{"formula": "ZrNi2In3", "sg": "P6/mmm, #191", "xc": "DFT (r2SCAN)", "formation energy from the elements [eV per atom]": -0.06}
{"formula": "Co4Cu5", "sg": "I4/mmm, #139", "xc": "SOGGA", "remark": "doubtful: it includes the strain energy of another functional's geometry", "formation energy from the elements [eV per atom]": 0.14}
{"formula": "PdGeS2Te", "sg": "C2/m, #12", "xc": "OFR2", "remark": "doubtful: it includes the strain energy of another functional's geometry", "formation energy from the elements [eV per atom]": -0.33}
{"formula": "Nb2CuAl3", "sg": "R-3m", "xc": "N12", "formation energy from the elements [eV per atom]": -0.42}